First-principles data

| compound | symmetry | system | theory | remark | surface energy per unit area [J/m2] |
|---|---|---|---|---|---|
| (101) YB2C2 surface | #140 | d_slab = 12.7 Å | r²SCAN+D3(BJ) | - | 1.98 |
| (11-20) GaNiMgSr surface | #160 | d_slab = 4.2 Å | DFT (PBEsol) | - | 0.89 |
| MgVN2 | R-3m | (10-10) surface, 6.7 Å film | HSE06 hybrid DFT | doubtful: it includes the strain energy of another functional's geometry | 2.38 |
| BeZn3Se4 | R3m | (11-20) surface, 9.7 Å film | vdW-DF3-opt1 | doubtful: it includes the strain energy of another functional's geometry | 0.49 |